Crystal  Space group  System  Theory  Calculated Eg [eV]
Al2PAs  R3m  (11-20) surface, 9.9 Å film  r2SCAN  1.2